Within rev-vdW-DF2, the reaction Ir(PF3)* → Ir* + PF3* on Si-terminated IrSi(011) (axes b < a < c) is found to have a d(Ir–P) at the transition state for the bond being cleaved of 3.67 Å, an abs(ν_imag) at the TS, rigid slab of 57 cm^-1, a Bader charge on the adsorbate in the transition state (net) of -0.93 e and a zero-point energy correction to the forward activation energy of -0.03 eV. Within rev-vdW-DF2, the reaction Ir(PF3)4* → Ir(PF3)3* + PF3* on Al/Ir-terminated IrAl(110) (remark: the saddle is mainly another motion than the bond's breaking) is found to have a d(Ir–P) at the transition state for the bond being cleaved of 2.47 Å, an abs(ν_imag) at the TS, rigid slab of 30 cm^-1, a Bader charge on the adsorbate in the transition state (net) of -0.84 e and a zero-point energy correction to the forward activation energy of 0.00 eV.